Relaxed structures from a DFT study of interstitial H near the interface of nitrided SiO2 on 4H-SiC(11-20)

They can include metastable forms and reference structures, such as a clean host or a free molecule. Learned potentials proposed many of the starting structures, and made any amorphous part.

A periodic cell (C136H9N24O120Si214, net moment 1 μB), relaxed in HSE06:
503
Lattice="10.6618 10.0772 0 -10.6618 10.0772 0 0.2082 1.0451 27.3764" pbc="T T T"
Si -8.03 10.247 0.617
Si 2.632 10.246 0.616
C -7.941 12.208 0.582
C 2.722 12.207 0.582
Si 0.948 2.882 0.657
Si -0.711 5.388 0.696
Si -4.464 7.815 0.729
Si 6.198 7.815 0.729
C -4.361 9.689 0.719
C 6.301 9.689 0.72
Si -2.65 10.481 0.742
Si 8.012 10.481 0.744
Si 0.948 12.959 0.656
Si -0.711 15.465 0.695
Si 4.59 5.283 0.799
Si 0.939 7.842 0.788
Si -4.401 12.929 0.803
Si 6.261 12.929 0.803
Si 4.589 15.36 0.799
Si 0.938 17.92 0.788
N -4.452 4.602 0.917
N 0.873 4.643 0.87
N -6.033 7.033 0.927
N 4.629 7.033 0.927
N -0.646 7.135 0.918
N -9.656 9.604 0.872
N 1.006 9.604 0.871
N -2.817 12.227 0.931
N 7.845 12.227 0.931
N -4.452 14.679 0.918
N 0.873 14.719 0.87
N -0.647 17.212 0.918
C 0.038 2.127 2.147
C -1.729 4.667 2.135
C -7.043 9.657 2.14
C 3.618 9.656 2.14
C 0.038 12.204 2.146
C -1.729 14.744 2.135
Si 0.074 0.237 2.186
Si -1.753 2.776 2.191
C 3.58 4.639 2.235
Si -3.498 5.282 2.212
Si 1.817 5.271 2.217
C -3.454 7.169 2.165
C 1.878 7.152 2.232
C 7.208 7.169 2.166
Si -7.013 7.75 2.222
Si 3.649 7.75 2.222
Si -1.679 7.797 2.194
C -1.699 9.699 2.167
C 8.962 9.699 2.168
Si -5.287 10.339 2.215
Si 0.075 10.314 2.186
Si 5.375 10.339 2.215
Si -7.082 12.82 2.217
Si 3.579 12.819 2.216
Si -1.753 12.853 2.19
C 3.58 14.716 2.235
Si 1.817 15.348 2.217
Si -3.498 15.359 2.213
C 1.878 17.229 2.232
Si -1.679 17.874 2.194
C -5.319 12.221 2.261
C 5.342 12.221 2.261
Si 0.916 2.75 3.732
Si -0.841 5.282 3.734
Si -4.362 7.796 3.741
Si 6.3 7.796 3.741
C -4.375 9.689 3.738
C 6.287 9.689 3.739
Si -7.944 10.294 3.72
Si -2.593 10.324 3.742
Si 2.718 10.293 3.72
Si 8.068 10.324 3.743
C -7.972 12.193 3.737
C 2.69 12.192 3.737
Si 0.916 12.827 3.732
Si -0.841 15.359 3.733
C 0.933 4.643 3.758
C -4.378 4.659 3.769
Si 4.494 5.273 3.772
C -6.142 7.173 3.776
C -0.829 7.182 3.759
C 4.52 7.173 3.777
Si 0.959 7.792 3.763
C -9.724 9.685 3.751
C 0.938 9.685 3.75
C -2.6 12.226 3.761
C 8.061 12.226 3.761
Si -4.392 12.842 3.773
Si 6.27 12.843 3.773
C -4.378 14.736 3.77
C 0.933 14.72 3.758
Si 4.494 15.35 3.771
C -0.829 17.259 3.759
Si 0.958 17.869 3.762
Si 0.059 0.238 5.289
C 0.048 2.131 5.282
Si -1.724 2.76 5.296
C -1.723 4.649 5.278
C 3.603 4.638 5.296
Si -3.497 5.282 5.296
Si 1.827 5.271 5.291
C -3.484 7.175 5.281
C 1.844 7.169 5.293
C 7.178 7.176 5.282
Si -7.04 7.795 5.296
Si -1.711 7.799 5.291
Si 3.621 7.795 5.297
C -7.048 9.684 5.27
C -1.717 9.687 5.282
C 3.614 9.684 5.27
C 8.945 9.687 5.283
Si -5.268 10.315 5.278
Si 0.059 10.315 5.289
Si 5.393 10.315 5.279
C -5.283 12.209 5.295
C 0.048 12.208 5.282
C 5.379 12.209 5.295
Si -7.064 12.826 5.281
Si -1.724 12.837 5.295
Si 3.598 12.826 5.281
C -1.723 14.726 5.278
C 3.603 14.715 5.296
Si 1.827 15.348 5.29
Si -3.497 15.359 5.297
C 1.844 17.246 5.292
Si -1.711 17.876 5.291
Si 0.94 2.755 6.819
C -4.388 4.648 6.829
C 0.942 4.643 6.826
Si -0.831 5.279 6.818
Si 4.497 5.275 6.828
C -6.155 7.171 6.83
C -0.823 7.172 6.822
C 4.507 7.171 6.831
Si -4.38 7.797 6.814
Si 0.952 7.795 6.823
Si 6.282 7.797 6.815
C -9.714 9.684 6.829
C -4.384 9.685 6.814
C 0.948 9.684 6.829
C 6.278 9.685 6.815
Si -7.94 10.315 6.816
Si -2.608 10.318 6.82
Si 2.722 10.315 6.816
Si 8.054 10.318 6.82
C -7.947 12.208 6.823
C -2.615 12.212 6.83
C 2.715 12.208 6.823
C 8.046 12.212 6.831
Si -4.392 12.836 6.826
Si 0.94 12.832 6.819
Si 6.269 12.836 6.826
C -4.388 14.725 6.829
C 0.941 14.72 6.824
Si -0.831 15.356 6.817
Si 4.497 15.352 6.827
C -0.823 17.25 6.822
Si 0.952 17.872 6.822
C -3.487 7.173 8.344
C 7.174 7.173 8.345
Si -5.274 10.319 8.347
Si 5.388 10.318 8.348
C 1.843 17.248 8.349
C 0.051 2.13 8.356
Si -1.725 2.756 8.366
C -1.722 4.645 8.355
C 3.607 4.646 8.36
Si -3.495 5.28 8.358
Si 1.832 5.276 8.357
C 1.843 7.17 8.351
Si -7.044 7.796 8.362
Si -1.712 7.795 8.353
Si 3.617 7.796 8.363
C -7.051 9.686 8.356
C -1.716 9.684 8.356
C 3.611 9.686 8.357
C 8.945 9.685 8.356
Si 0.059 10.315 8.37
C -5.282 12.212 8.354
C 0.051 12.207 8.356
C 5.379 12.212 8.354
Si -7.058 12.834 8.363
Si -1.725 12.833 8.365
Si 3.604 12.834 8.363
C -1.722 14.722 8.355
C 3.607 14.722 8.359
Si -3.496 15.357 8.359
Si 1.832 15.353 8.355
Si -1.713 17.873 8.352
Si 0.059 20.392 8.37
Si 0.933 2.751 9.896
C -4.387 4.649 9.891
C 0.94 4.64 9.89
Si -0.836 5.272 9.893
Si 4.501 5.279 9.891
C -6.146 7.175 9.896
C -0.817 7.168 9.881
C 4.515 7.176 9.898
Si -4.372 7.799 9.876
Si 0.959 7.792 9.884
Si 6.29 7.798 9.878
C -9.712 9.682 9.917
C -4.381 9.687 9.874
C 0.95 9.682 9.918
C 6.281 9.686 9.876
Si -7.937 10.314 9.902
Si -2.604 10.317 9.893
Si 2.725 10.314 9.903
Si 8.057 10.317 9.893
C -7.95 12.209 9.907
C -2.619 12.21 9.903
C 2.712 12.209 9.908
C 8.043 12.21 9.904
Si -4.395 12.838 9.884
Si 0.933 12.828 9.896
Si 6.267 12.838 9.885
C -4.387 14.727 9.893
C 0.94 14.717 9.888
Si -0.836 15.349 9.892
Si 4.501 15.356 9.889
C -0.818 17.245 9.879
Si 0.959 17.869 9.882
C 0.042 2.125 11.429
C -1.736 4.637 11.435
C 3.621 4.654 11.425
Si -3.508 5.283 11.427
Si 1.836 5.265 11.418
C -3.478 7.18 11.402
C 1.856 7.172 11.402
C 7.184 7.18 11.404
Si -7.025 7.796 11.437
Si -1.693 7.797 11.413
Si 3.636 7.796 11.44
C -7.046 9.693 11.444
C -1.718 9.689 11.431
C 3.615 9.693 11.446
C 8.944 9.688 11.431
Si -5.261 10.322 11.403
Si 5.402 10.321 11.406
C -5.28 12.223 11.413
C 0.042 12.202 11.429
C 5.383 12.222 11.413
Si -7.068 12.839 11.447
Si 3.594 12.839 11.448
C -1.737 14.714 11.434
C 3.622 14.731 11.422
Si 1.836 15.342 11.414
Si -3.508 15.361 11.429
C 1.857 17.249 11.399
Si -1.692 17.874 11.41
Si -1.741 2.743 11.453
Si 0.058 10.306 11.468
Si -1.741 12.82 11.452
Si 0.058 20.383 11.468
Si -0.816 5.281 12.943
C -0.767 7.168 12.938
C -4.363 9.69 12.939
C 6.3 9.69 12.944
Si -0.814 15.358 12.94
C -0.763 17.243 12.93
Si 0.89 2.717 12.994
C 0.931 4.621 12.96
Si 4.483 5.286 12.984
C -6.101 7.169 13
C 4.562 7.169 13.004
Si -4.336 7.795 12.957
Si 1 7.787 12.954
Si 6.328 7.795 12.961
Si -7.953 10.335 12.988
Si -2.586 10.296 12.996
Si 2.709 10.336 12.99
Si 8.077 10.295 12.999
C -7.997 12.218 13.022
C -2.642 12.201 13.026
C 2.667 12.219 13.028
C 8.021 12.2 13.028
Si -4.411 12.846 12.965
Si 0.891 12.794 12.993
Si 6.252 12.844 12.966
C -4.393 14.736 13.008
C 0.933 14.698 12.955
C 6.269 14.735 13.003
Si 4.486 15.364 12.979
Si 1.003 17.863 12.951
C 0.954 9.675 13.068
C 0.955 19.752 13.067
N 2.019 7.102 14.213
N -5.441 12.216 14.236
N 5.223 12.215 14.237
N 2.022 17.178 14.209
N -0.088 2.001 14.304
N 3.489 4.621 14.291
N -3.33 7.136 14.25
N -1.646 9.576 14.33
N 9.019 9.572 14.33
N -0.088 12.079 14.302
N 3.497 14.699 14.287
N -3.321 17.214 14.252
Si -3.417 5.381 14.448
Si 1.883 5.37 14.387
Si -1.72 7.815 14.412
Si -5.313 10.456 14.354
Si 5.349 10.455 14.358
Si -7.021 12.947 14.45
Si 1.892 15.445 14.379
Si -1.708 17.887 14.406
Si -1.666 2.765 14.518
C -1.661 4.668 14.531
Si -7.071 7.821 14.458
Si 3.589 7.821 14.459
C -7.009 9.686 14.461
C 3.652 9.686 14.464
Si -1.667 12.841 14.516
Si 3.646 12.95 14.455
C -1.658 14.743 14.529
Si -3.414 15.46 14.453
Si -0.062 10.331 14.553
Si -0.06 20.406 14.554
H -7.518 10.04 15.366
H 3.143 10.04 15.368
O -4.322 10.12 15.573
O 6.334 10.118 15.583
O 0.919 5.161 15.704
O -1.015 7.113 15.721
O 0.938 15.222 15.696
O -0.974 17.179 15.699
O -4.202 4.948 15.793
H -2.243 12.348 15.784
H 8.42 12.349 15.787
O -4.204 15.044 15.801
Si -0.678 5.507 15.897
O -6.498 7.328 15.893
O 4.161 7.325 15.894
Si -0.657 15.569 15.888
O -7.522 12.593 15.975
O 3.154 12.609 15.988
O 0.434 9.922 16.081
O 0.435 19.992 16.08
O 4.139 4.669 17.092
O 4.146 14.77 17.105
Si -4.288 10.02 17.154
Si 6.357 10.03 17.166
Si -4.95 15.132 17.212
Si 5.727 15.141 17.208
O -1.111 5.079 17.395
Si -6.045 7.604 17.415
Si 4.589 7.602 17.422
Si -7.337 13.389 17.392
Si 3.325 13.414 17.403
O -1.065 15.112 17.385
H -2.605 17.023 17.496
O -5.553 9.129 17.603
O 5.105 9.12 17.612
O -2.922 9.333 17.6
O 7.736 9.378 17.622
O -4.841 6.577 17.748
Si 0.512 9.997 17.715
Si 0.519 20.059 17.715
O 5.765 6.557 17.787
O -4.263 11.493 17.761
O 6.358 11.506 17.764
O 0.395 1.449 18.133
O 1.897 3.57 18.069
O 0.375 11.542 18.131
O 1.89 13.658 18.071
O -4.273 14.081 18.224
O 6.394 14.092 18.23
O -8.731 9.427 18.276
O 1.926 9.463 18.289
O 3.366 7.354 18.442
O -6.45 12.58 18.488
O 4.202 12.618 18.516
O 3.41 17.418 18.452
O -0.61 9.171 18.555
O -0.611 19.25 18.562
Si -4.844 12.649 18.696
Si 5.809 12.668 18.709
Si 0.938 2.674 19.013
Si -0.792 5.038 18.976
Si -2.157 9.295 19.012
Si 8.509 9.319 19.029
Si 0.934 12.757 19.016
Si -0.78 15.117 18.973
O 0.43 6.048 19.325
Si -7.928 8.505 19.342
Si 2.716 8.52 19.346
O 0.441 16.129 19.319
O -0.351 3.551 19.422
O -0.346 13.636 19.448
O -2.776 8.036 19.806
O 7.883 8.071 19.839
O -2.051 5.508 19.888
O -2.416 10.601 19.943
O -2.044 15.607 19.869
O 8.26 10.629 19.954
O -6.726 9.304 20.062
O 3.933 9.296 20.065
O -4.367 12.422 20.204
O 6.298 12.437 20.213
O -8.871 12.268 20.292
O 1.791 12.261 20.288
O 1.767 7.916 20.51
O 1.788 17.98 20.509
Si 0.66 16.862 20.748
Si 0.649 6.788 20.751
Si -2.238 6.868 20.766
Si -2.229 16.957 20.765
Si -3.472 11.303 20.956
Si 7.19 11.316 20.963
O -0.774 7.397 21.239
O -0.76 17.478 21.233
O -4.535 10.174 21.449
O 6.127 10.179 21.442
Si -6.113 9.789 21.47
Si 4.551 9.788 21.468
O -6.938 11.12 21.822
O 3.724 11.119 21.82
Si -8.323 11.926 21.756
Si 2.339 11.924 21.754
O 1.024 5.715 21.909
O 1.027 15.787 21.905
O -3.208 6.624 22.025
O -3.193 16.696 22.025
O -2.625 12.063 22.11
O 8.031 12.068 22.126
O -6.355 8.604 22.541
O 4.312 8.606 22.541
O -9.493 11.065 22.484
O 1.17 11.062 22.483
O -8.002 13.246 22.64
O 2.66 13.244 22.638
O -0.992 4.13 22.671
O -0.991 14.204 22.663
Si -2.348 13.364 23.042
O -3.667 14.308 22.953
O 6.991 14.313 22.96
Si -2.35 3.293 23.054
Si 0.176 5.164 23.178
Si 0.177 15.237 23.173
Si -3.827 5.814 23.297
Si -3.82 15.888 23.293
O -5.36 6.328 23.559
O 5.308 6.327 23.553
Si -5.727 7.902 23.846
Si 4.94 7.901 23.845
O -0.474 6.374 23.997
O -0.474 16.448 23.992
O -4.274 8.544 24.073
O 6.392 8.543 24.073
Si -9.646 10.858 24.079
Si 1.018 10.855 24.078
Si 2.321 3.399 24.204
O 1.208 4.549 24.246
Si 2.32 13.474 24.202
O 1.206 14.622 24.244
O -0.53 10.736 24.45
O 10.129 10.741 24.449
O -8.768 9.601 24.54
O 1.897 9.599 24.539
O -2.095 12.862 24.566
O 8.565 12.868 24.577
O -2.968 6.004 24.666
O -2.966 16.077 24.665
O -9.015 12.148 24.825
O 1.649 12.144 24.824
O -3.105 10.526 25.032
O 7.558 10.526 25.034
Si -1.563 6.671 25.129
O -6.666 8.242 25.132
O 3.999 8.239 25.131
O -1.779 8.268 25.066
O -7.064 13.829 25.11
O 3.596 13.828 25.109
Si -1.561 16.745 25.127
O -1.777 18.343 25.064
Si -3.235 8.94 25.214
Si 7.431 8.938 25.215
Si -1.776 11.418 25.203
Si 8.886 11.42 25.206
Si -7.822 9.185 25.779
Si 2.843 9.182 25.778
O -1.127 6.135 26.593
O -3.759 8.407 26.638
O 6.906 8.406 26.639
O -7.278 10.497 26.628
O 3.385 10.495 26.628
Si -6.62 14.072 26.64
Si 4.042 14.072 26.639
O -1.125 16.211 26.591
H 0.418 3.619 26.797
O 1.887 8.377 26.807
O -1.504 11.412 26.789
O 9.159 11.41 26.792
H 0.418 13.696 26.796
O 1.886 18.455 26.807
O 4.114 5.619 26.868
O -5.07 13.552 26.852
O 5.591 13.552 26.851
O 4.114 15.696 26.867
H -4.691 11.08 27.205
H 5.971 11.079 27.206

A periodic cell (C136H9N24O120Si214, charge -1), relaxed in HSE06:
503
Lattice="10.6618 10.0772 0 -10.6618 10.0772 0 0.2082 1.0451 27.3764" pbc="T T T"
Si -8.03 10.244 0.615
Si 2.633 10.246 0.616
C -7.94 12.206 0.58
C 2.721 12.207 0.582
Si 0.948 2.881 0.656
Si -0.711 5.387 0.694
Si -4.463 7.814 0.729
Si 6.2 7.815 0.73
C -4.36 9.689 0.718
C 6.302 9.689 0.721
Si -2.649 10.482 0.739
Si 8.012 10.483 0.74
Si 0.949 12.958 0.656
Si -0.712 15.463 0.693
Si 4.589 5.283 0.799
Si 0.942 7.84 0.786
Si -4.402 12.929 0.803
Si 6.259 12.929 0.805
Si 4.589 15.359 0.8
Si 0.938 17.918 0.787
N -4.453 4.602 0.919
N 0.873 4.642 0.87
N -6.032 7.033 0.927
N 4.63 7.033 0.928
N -0.644 7.134 0.917
N -9.656 9.603 0.871
N 1.007 9.602 0.87
N -2.817 12.227 0.931
N 7.843 12.229 0.934
N -4.453 14.679 0.918
N 0.872 14.719 0.87
N -0.647 17.211 0.918
C 0.037 2.126 2.146
C -1.729 4.667 2.135
C -7.044 9.656 2.14
C 3.618 9.656 2.141
C 0.038 12.203 2.146
C -1.729 14.744 2.135
Si 0.074 0.237 2.185
Si -1.754 2.776 2.192
C 3.58 4.639 2.235
Si -3.499 5.282 2.214
Si 1.817 5.271 2.218
C -3.453 7.169 2.165
C 1.878 7.151 2.233
C 7.208 7.169 2.168
Si -7.014 7.749 2.222
Si 3.649 7.75 2.223
Si -1.678 7.796 2.193
C -1.699 9.699 2.165
C 8.962 9.699 2.167
Si -5.287 10.339 2.214
Si 0.075 10.314 2.185
Si 5.375 10.339 2.217
Si -7.083 12.819 2.215
Si 3.578 12.819 2.217
Si -1.754 12.853 2.191
C 3.579 14.716 2.236
Si 1.816 15.348 2.218
Si -3.499 15.359 2.214
C 1.877 17.229 2.232
Si -1.679 17.874 2.195
C -5.32 12.221 2.261
C 5.341 12.221 2.263
Si 0.914 2.75 3.732
Si -0.842 5.282 3.734
Si -4.362 7.796 3.742
Si 6.3 7.797 3.744
C -4.376 9.689 3.737
C 6.286 9.689 3.741
Si -7.945 10.293 3.72
Si -2.594 10.324 3.741
Si 2.718 10.293 3.721
Si 8.067 10.324 3.744
C -7.973 12.193 3.736
C 2.689 12.193 3.738
Si 0.915 12.827 3.733
Si -0.842 15.359 3.734
C 0.932 4.643 3.758
C -4.379 4.659 3.771
Si 4.493 5.273 3.772
C -6.143 7.173 3.777
C -0.83 7.182 3.758
C 4.52 7.173 3.777
Si 0.958 7.792 3.763
C -9.725 9.685 3.75
C 0.938 9.685 3.75
C -2.601 12.226 3.761
C 8.06 12.226 3.762
Si -4.393 12.843 3.774
Si 6.268 12.842 3.776
C -4.379 14.736 3.77
C 0.932 14.72 3.758
Si 4.493 15.349 3.773
C -0.83 17.26 3.76
Si 0.958 17.869 3.763
Si 0.057 0.238 5.29
C 0.046 2.131 5.281
Si -1.726 2.76 5.298
C -1.725 4.65 5.278
C 3.602 4.639 5.296
Si -3.499 5.282 5.299
Si 1.825 5.272 5.291
C -3.485 7.176 5.281
C 1.843 7.169 5.292
C 7.176 7.176 5.283
Si -7.042 7.795 5.298
Si -1.712 7.799 5.291
Si 3.62 7.795 5.298
C -7.049 9.684 5.269
C -1.718 9.688 5.281
C 3.613 9.685 5.272
C 8.943 9.688 5.284
Si -5.27 10.315 5.278
Si 0.059 10.316 5.29
Si 5.392 10.315 5.284
C -5.284 12.21 5.294
C 0.047 12.209 5.282
C 5.377 12.21 5.297
Si -7.065 12.826 5.281
Si -1.725 12.838 5.297
Si 3.597 12.826 5.284
C -1.725 14.727 5.279
C 3.602 14.716 5.297
Si 1.825 15.349 5.292
Si -3.498 15.36 5.299
C 1.842 17.246 5.293
Si -1.712 17.876 5.294
Si 0.937 2.755 6.82
C -4.39 4.648 6.83
C 0.939 4.644 6.824
Si -0.833 5.279 6.82
Si 4.495 5.276 6.829
C -6.157 7.171 6.83
C -0.825 7.173 6.821
C 4.505 7.172 6.83
Si -4.382 7.797 6.816
Si 0.951 7.795 6.823
Si 6.28 7.798 6.82
C -9.717 9.684 6.829
C -4.386 9.686 6.814
C 0.946 9.684 6.829
C 6.275 9.687 6.821
Si -7.942 10.315 6.816
Si -2.609 10.319 6.821
Si 2.721 10.315 6.821
Si 8.052 10.319 6.825
C -7.949 12.208 6.821
C -2.617 12.213 6.83
C 2.713 12.208 6.825
C 8.044 12.213 6.832
Si -4.394 12.838 6.827
Si 0.938 12.833 6.822
Si 6.267 12.836 6.831
C -4.389 14.726 6.83
C 0.94 14.721 6.826
Si -0.833 15.357 6.821
Si 4.495 15.352 6.831
C -0.825 17.251 6.824
Si 0.95 17.872 6.825
C -3.49 7.173 8.343
C 1.841 7.171 8.348
C 7.172 7.175 8.348
Si -5.276 10.319 8.348
C 0.048 2.131 8.354
Si -1.728 2.756 8.37
C -1.725 4.645 8.355
C 3.604 4.646 8.358
Si -3.499 5.279 8.363
Si 1.829 5.277 8.358
Si -7.048 7.797 8.364
Si -1.715 7.796 8.353
Si 3.615 7.798 8.365
C -7.053 9.687 8.354
C -1.718 9.686 8.355
C 3.609 9.688 8.361
C 8.942 9.686 8.36
Si 0.058 10.316 8.372
Si 5.386 10.319 8.361
C -5.285 12.213 8.352
C 0.05 12.209 8.357
C 5.377 12.212 8.357
Si -7.06 12.835 8.363
Si -1.726 12.834 8.368
Si 3.602 12.834 8.37
C -1.724 14.723 8.356
C 3.604 14.723 8.361
Si -3.498 15.359 8.362
Si 1.829 15.353 8.361
C 1.84 17.248 8.351
Si -1.716 17.874 8.358
Si 0.055 20.392 8.372
Si 0.929 2.752 9.897
C -4.39 4.649 9.895
C 0.936 4.641 9.887
Si -0.84 5.273 9.895
Si 4.498 5.281 9.891
C -6.15 7.176 9.896
C -0.821 7.169 9.878
C 4.512 7.177 9.895
Si -4.375 7.798 9.878
Si 0.957 7.794 9.882
Si 6.287 7.802 9.886
C -9.716 9.683 9.916
C -4.383 9.687 9.872
C 0.949 9.683 9.917
C 6.276 9.689 9.891
Si -7.941 10.314 9.902
Si -2.606 10.318 9.894
Si 2.726 10.315 9.913
Si 8.053 10.317 9.903
C -7.953 12.21 9.903
C -2.621 12.212 9.903
C 2.711 12.211 9.913
C 8.04 12.211 9.905
Si -4.397 12.84 9.885
Si 0.932 12.829 9.901
Si 6.263 12.836 9.893
C -4.39 14.729 9.892
C 0.937 14.718 9.891
Si -0.839 15.351 9.897
Si 4.498 15.355 9.895
C -0.822 17.247 9.884
Si 0.955 17.87 9.886
C 0.038 2.126 11.426
C -1.741 4.638 11.435
C 3.617 4.654 11.419
Si -3.513 5.282 11.435
Si 1.832 5.267 11.417
C -3.483 7.18 11.4
C 1.853 7.173 11.393
C 7.178 7.183 11.409
Si -7.03 7.796 11.44
Si -1.697 7.798 11.412
Si 3.634 7.798 11.44
C -7.049 9.694 11.44
C -1.72 9.69 11.429
C 8.938 9.691 11.438
Si -5.264 10.323 11.403
Si 5.402 10.322 11.439
C -5.283 12.223 11.408
C 0.04 12.204 11.431
C 5.382 12.223 11.419
Si -7.072 12.841 11.445
C -1.74 14.717 11.436
C 3.619 14.731 11.427
Si 1.834 15.342 11.422
Si -3.512 15.365 11.433
C 1.851 17.249 11.401
Si -1.699 17.877 11.421
Si -1.747 2.742 11.459
C 3.614 9.694 11.453
Si 0.058 10.308 11.471
Si -1.743 12.823 11.455
Si 3.593 12.837 11.46
Si 0.052 20.384 11.471
Si -0.819 5.282 12.944
C -0.771 7.169 12.931
Si 0.994 7.788 12.945
C -4.366 9.692 12.937
Si -0.819 15.361 12.947
C -0.773 17.247 12.943
Si 0.886 2.718 12.992
C 0.927 4.621 12.955
Si 4.479 5.288 12.981
C -6.106 7.172 13
C 4.555 7.168 12.991
Si -4.339 7.797 12.957
Si 6.32 7.801 12.974
C 6.296 9.693 12.983
Si -7.958 10.338 12.983
Si -2.588 10.298 12.996
Si 2.717 10.332 13.01
Si 8.068 10.298 13.017
C -8 12.22 13.016
C -2.645 12.202 13.025
C 2.666 12.22 13.037
C 8.02 12.204 13.029
Si -4.414 12.848 12.963
Si 0.892 12.794 12.999
Si 6.246 12.839 12.982
C -4.398 14.735 13.003
C 0.928 14.699 12.961
C 6.266 14.737 13.011
Si 4.481 15.365 12.988
Si 0.993 17.865 12.954
C 0.953 9.677 13.064
C 0.952 19.753 13.062
N -3.33 7.142 14.245
N 2.006 7.099 14.193
N -5.445 12.217 14.228
N 5.219 12.216 14.237
N 2.014 17.181 14.209
N -0.086 2.002 14.297
N 3.483 4.617 14.281
N -1.648 9.577 14.326
N 9.022 9.575 14.331
N -0.092 12.077 14.302
N 3.489 14.705 14.292
N -3.331 17.204 14.253
Si 1.879 5.372 14.383
Si -1.721 7.816 14.408
Si -5.316 10.459 14.351
Si -7.024 12.949 14.446
Si 1.884 15.447 14.391
Si -1.729 17.896 14.425
Si -1.669 2.764 14.528
C -1.661 4.672 14.528
Si -3.416 5.386 14.457
Si -7.082 7.829 14.452
Si 3.581 7.81 14.454
C -7.013 9.692 14.454
C 3.651 9.674 14.478
Si 5.374 10.446 14.461
Si -1.669 12.842 14.518
Si 3.656 12.95 14.468
C -1.664 14.743 14.53
Si -3.422 15.455 14.455
Si -0.061 10.328 14.551
Si -0.062 20.408 14.553
H -7.523 10.046 15.358
H 3.138 10.008 15.388
O -4.319 10.133 15.569
O 0.918 5.161 15.7
O -1.015 7.115 15.716
O 6.296 10.141 15.7
O 0.918 15.237 15.703
O -1.014 17.185 15.723
O -4.182 4.986 15.815
O 4.115 7.198 15.847
H -2.246 12.346 15.784
H 8.425 12.347 15.793
O -4.203 15.003 15.794
Si -0.679 5.508 15.895
O -6.519 7.351 15.892
Si -0.68 15.581 15.896
O -7.517 12.588 15.971
O 3.173 12.621 15.998
O 0.438 9.909 16.07
O 0.458 19.992 16.065
O 4.142 4.661 17.096
O 4.185 14.793 17.108
Si -4.302 10.047 17.153
Si -4.951 15.151 17.204
Si 5.754 15.206 17.237
Si 4.581 7.608 17.346
O -1.106 5.085 17.395
Si -6.061 7.651 17.406
O 4.955 9.136 17.403
Si 6.289 10.184 17.399
O 6.579 11.856 17.374
Si -7.334 13.383 17.39
Si 3.421 13.403 17.418
O -1.11 15.144 17.391
O -5.597 9.189 17.585
O -2.956 9.331 17.614
O 7.745 9.428 17.559
O 5.794 6.589 17.718
O -4.831 6.664 17.724
Si 0.536 9.988 17.705
O -4.245 11.526 17.748
Si 0.503 20.036 17.705
O 0.364 1.424 18.14
O 1.891 3.539 18.059
O 0.436 11.542 18.098
O 1.988 13.648 18.104
O -4.281 14.111 18.241
O -8.731 9.444 18.276
O 1.929 9.42 18.282
O 6.424 14.255 18.33
O 3.384 7.303 18.408
O 3.406 17.436 18.45
O -0.618 9.198 18.538
O -6.445 12.575 18.487
O 4.349 12.6 18.473
O -0.607 19.177 18.508
Si 5.986 12.708 18.588
Si -4.84 12.67 18.692
H 6.016 10.315 18.904
Si 0.924 2.649 19.003
Si -0.785 5.031 18.975
Si -2.159 9.306 19.009
Si 8.493 9.28 18.956
Si 0.989 12.751 18.995
Si -0.774 15.105 18.969
O 0.447 6.03 19.321
Si -7.939 8.517 19.34
Si 2.758 8.477 19.313
O 0.439 16.13 19.308
O -0.352 3.541 19.417
O -0.305 13.624 19.403
O -2.78 18.066 19.73
O -2.756 8.047 19.819
O -2.029 5.515 19.897
O -2.419 10.612 19.94
O -2.028 15.552 19.897
O 3.962 9.252 20.049
O 8.385 10.523 20.007
O -6.733 9.307 20.068
O 6.493 12.438 20.09
O -4.369 12.429 20.202
O 1.799 12.242 20.289
O -8.877 12.253 20.287
O 1.806 7.886 20.492
O 1.776 17.989 20.505
Si 0.677 6.777 20.741
Si -2.239 16.942 20.728
Si 0.644 16.871 20.733
Si -2.209 6.875 20.77
Si 7.26 11.276 20.895
Si -3.475 11.31 20.952
O -0.74 7.4 21.233
O -0.779 17.475 21.219
Si 4.595 9.788 21.424
O -4.537 10.181 21.449
Si -6.115 9.791 21.47
O 6.158 10.21 21.457
Si 2.362 11.904 21.744
O -6.942 11.119 21.832
O 3.742 11.104 21.787
Si -8.33 11.921 21.751
O 1.04 5.708 21.909
O 1.021 15.796 21.893
O -3.175 6.633 22.035
O -3.203 16.703 22
O 8.062 12.048 22.099
O -2.628 12.066 22.11
O -6.349 8.604 22.543
O 4.345 8.621 22.525
O -9.495 11.061 22.487
O 1.189 11.054 22.484
O -8.009 13.243 22.636
O 2.682 13.223 22.636
O -0.978 4.121 22.659
O -0.987 14.204 22.668
O -3.666 14.315 22.945
O 7.009 14.307 22.942
Si -2.339 3.27 23.018
Si -2.349 13.369 23.038
Si 0.182 5.156 23.169
Si 0.183 15.24 23.163
Si -3.809 5.805 23.286
Si -3.817 15.898 23.273
O -5.345 6.324 23.548
O 5.312 6.333 23.547
Si -5.719 7.895 23.841
Si 4.951 7.912 23.828
O -0.472 6.365 23.992
O -0.458 16.448 23.997
O -4.27 8.544 24.077
O 6.408 8.535 24.078
Si -9.643 10.853 24.08
Si 1.022 10.856 24.075
Si 2.32 3.395 24.2
O 1.208 4.544 24.249
Si 2.33 13.467 24.191
O 1.22 14.62 24.224
O -0.528 10.744 24.444
O -8.76 9.597 24.539
O 1.889 9.596 24.55
O 10.137 10.731 24.464
O -2.103 12.864 24.565
O 8.571 12.86 24.554
O -2.956 16.081 24.646
O -2.967 5.997 24.668
O -9.008 12.142 24.827
O 1.652 12.146 24.825
O -3.099 10.521 25.035
O 7.563 10.523 25.048
Si -1.56 6.661 25.123
O -6.661 8.232 25.131
O 4.006 8.249 25.119
O -1.774 8.261 25.066
O -7.064 13.826 25.108
O 3.599 13.827 25.109
Si -1.555 16.743 25.121
O -1.766 18.342 25.075
Si -3.228 8.934 25.214
Si 7.44 8.936 25.219
Si -1.774 11.421 25.198
Si 8.888 11.422 25.2
Si -7.816 9.177 25.776
Si 2.849 9.181 25.775
O -1.124 6.132 26.592
O -3.752 8.405 26.641
O 6.914 8.403 26.644
O -7.274 10.49 26.63
O 3.389 10.495 26.629
Si -6.62 14.071 26.636
Si 4.042 14.071 26.638
O -1.127 16.206 26.591
H 0.418 3.619 26.796
O 1.901 8.374 26.811
O -1.502 11.417 26.786
O 9.16 11.425 26.789
H 0.419 13.696 26.795
O 1.889 18.452 26.807
O 4.114 5.618 26.868
O -5.071 13.552 26.852
O 5.591 13.551 26.854
O 4.114 15.695 26.869
H -4.691 11.078 27.204
H 5.971 11.078 27.206
